Simulation summary

Q: What does r2SCAN give for copper solute at the Σ7 CSL symmetric tilt boundary (321)[-111] in fcc iridium (substitutional at an Ir site 1.4 Å from the GB plane, one solute per 0.83 nm²) (remark: this method missed its lab check)?
A: The energy change on moving the solute from a substitutional site in bulk Ir to the segregation site is -0.13 eV.